a collision-limit estimate on PBE0-D3(BJ) run on gas-phase reaction TaMe2 → TaMe + Me (remark: not checked against measurements; a ground state's spin is unsure) finished: log10 of an upper bound on the high-pressure rate constant in s⁻¹ (200 °C) = -16.7, log10 of an upper bound on the high-pressure rate constant in s⁻¹ (300 °C) = -10.9, log10 of an upper bound on the high-pressure rate constant in s⁻¹ (400 °C) = -6.8
r²SCAN+rVV10 run on free-standing hexagonal BN monolayer with one B atom replaced by P (remark: the conduction band edge is a weakly bound state; such values missed their lab check) finished: transition level below conduction band (+1/0) = 5.12 eV
HSE06 ΔSCF run on atomistic model 2 of SiO2 on the (111) surface of silicon, O atom (bonded to 2 Si at 1.62 Å with an angle of 144°; 5.5 Å into the amorphous SiO2 from the interface) in a stack (remark: atoms' shifts narrowly missed their lab check; one small model of the interface) finished: core-level O 1s binding-energy shift (relative to the mean line inside the amorphous SiO2) = 0.08 eV
LAK on r²SCAN geometries run on a-In–Ga–Zn–O with cation ratio In:Ga:Zn = 1:2:1, O atom (bonded to 4 In at 2.05 to 2.28 Å), quenched structure 3, no defects (remark: such values missed their lab check; a learned potential made the glass) finished: quadrupole coupling C_Q of ¹⁷O = 1.78 MHz